- Y2Ag3AuIn2 (P-4m2): DFT-HSE06 N(E) within ~0.4 eV of E_F 0.303 states/eV per atom, maximum zone-centre phonon frequency ω_max of the modelled cell 171.3 1/cm, energy of mixing ΔE_mix (reference states: YAg₂In and YAu₂In, both in space group Fm3̄m) -6.736 meV atom⁻¹